DFT results

We ran PBEsol on r²SCAN geometries on Rh migration by the interstitial mechanism in TiB2 [P6/mmm] (remark: not checked against measurements; may not be converged with the cell's size) and found that its solution energy at the highest saddle point, relative to bulk Rh is 10.45 eV.
When diffusion of interstitial Pt in tantalum nitride TaN [P-62m, #189] is calculated with r²SCAN (remark: not checked against measurements; may not be converged with the cell's size), the solution energy at the highest saddle point, relative to bulk Pt is 11.01 eV.